First-principles data

## GeSi3O8 [C2/m]
r²SCAN results
computed electronic band gap: 4.33 eV

## rhombohedral YLuSe2F2 [R-3m], under biaxial strain of -0.8% in the (0001) plane
GGA-PBEsol results
me*: 0.50 m₀

## GaSbTe3, two-dimensional crystal
GGA-PBE results
formation energy from the elements: -0.12 eV/atom

## tetragonal Sr2TiSnO6 [P4/m], under biaxial strain of -2.25% in the (110) plane
RPBE results
me*: 0.48 m₀